* alpha-Mg₃N₂: r²SCAN hole Fröhlich coupling constant 4.4, electron polaron coupling constant α 0.62
* VN (I4₁md): HSE06 + SOC undoped electrical conductivity over relaxation time at 300 K 0.0044 ×10¹⁸ per Ω m s, undoped electrical conductivity over relaxation time at 600 K 0.36 ×10¹⁸ per Ω m s, undoped electrical conductivity over relaxation time at 900 K 2.1 ×10¹⁸ per Ω m s